First-principles data

## tetrataenite (NiFe), Al at the Fe position (Al_Fe), site fraction 1/16
DFT (r2SCAN) results
N(E) within ~0.4 eV of EF: 0.560 states/eV per atom
spin polarization near EF: -50.41 %
net spin magnetisation per cell: 51.82 μB
largest atomic spin magnetic moment: 2.906 μB

## ordered NiGe₀.₅Si₀.₅ (space group No. 26), (010) surface, d_slab = 17.2 Å
r2SCAN+rVV10 results
calculated band gap: 0.00 eV

## tin lead iodide SnPb₃I₈ (space group No. 164)
PBEsol+D3(BJ) results
calculated band gap: 1.90 eV

## sodium lanthanum oxide (space group No. 141), (110) surface, d_slab = 6.8 Å
HSEsol results
calculated min. direct gap: 3.217 eV

## FePtNi₆ intermetallic (space group No. 123)
TPSS results
N(E) within ~0.4 eV of EF: 1.148 states/eV per atom
spin polarization near EF: -54.70 %
largest atomic spin magnetic moment: 2.911 μB

## HfTaTiRuO₈ (space group No. 2)
LAK results
remark: doubtful: it includes the strain energy of another functional's geometry
formation enthalpy: -2.99 eV per atom

## magnesium silicon phosphide (space group No. 166), (10-10) surface, d_slab = 5.1 Å
DFT (PBE) results
⟨dNN⟩: 2.400 Å
film thickness t from the outermost nuclear positions: 4.282 Å
minimum nearest-neighbour distance: 2.306 Å

## YBi₂SbS₆ (space group No. 8), two-dimensional crystal, 1-layer-thick film
HSE06@PBE results
calculated min. direct gap: 2.200 eV

## half-Heusler TiNiSi, (110) surface, d_slab = 3.9 Å
DFT (r2SCAN) results
EA: 3.96 eV

## ordered Cs₀.₅Rb₀.₅Cl (space group No. 123), Se at the Cl position (Se_Cl) (next to 4 Cs and 2 Rb), site fraction 1/16
DFT (PBEsol) results
net spin magnetisation per cell: 1 μB
largest atomic spin magnetic moment: 0.348 μB

## NbSSe, neutral Nb vacancy in a sheet, 36-atom cell
DFT (PBEsol) results
remark: doubtful
work function: 5.80 eV

## NiClI (space group No. 160)
PET-OMat-S+D3(BJ) (machine-learned potential) results
lowest ω_opt(Γ) (< 0 if imaginary): 111.1 cm⁻¹

## strontium zirconium nitride SrZrN₂ (space group No. 166), neutral Zr vacancy (V_Zr), supercell size: 28 atoms
revPBE results
remark: doubtful: the moment doesn't fit the electron count, so bands are partly filled on this k-mesh
net spin magnetisation per cell: 3.331 μB
largest atomic spin magnetic moment: 0.340 μB

## hexagonal lanthana, P at the O position (P_O) (4-fold site), 11.1% P substitution
DFT (r2SCAN) results
net spin magnetisation per cell: 1 μB
largest atomic spin magnetic moment: 0.468 μB

## BiSb₃Te₆ (space group No. 6), two-dimensional crystal, 2L
PBE+D3(BJ) results
valence band maximum below the vacuum level: 4.74 eV

## TiTaRu₂ intermetallic (space group No. 123), Nb at the Ti position (Nb_Ti), site fraction 1/8
DFT (LDA) results
N(E) within ~0.4 eV of EF: 1.052 states/eV per atom